With r2SCAN, we obtain for intermetallic MnCo (Pm-3m) a wavelength of the dip in R(λ) of 700 nm and a R_min at the reflectivity dip of 41 %.
With r2SCAN+rVV10 shifted to the HSE06 gap, we obtain for potassium lithium technetium bromide (KLiTcBr6) (P-31c) a n_o(589 nm) of 2.14 and a refractive index n in the crystallographic c direction at λ = 589 nm of 2.08.
With r2SCAN+U shifted to the HSE06 gap, we obtain for CeAsO4 (P21/c) a refractive index n_b at 589 nm of 1.82, an index of refraction at 589 nm almost perpendicular to the ab-plane of 1.82 and a principal refractive index at 589 nm (5° from a) of 1.86. Experiment gives CeAsO4 (P21/c) a refractive index of 1.825 (gasparite, monazite type, at 589 nm, middle principal value, natural mineral).
With r2SCAN, we obtain for PbZn2F6 (P-31m) a m_e* in the ab plane of 0.58 m_0 and an electron effective mass along the c axis of 0.62 m_0.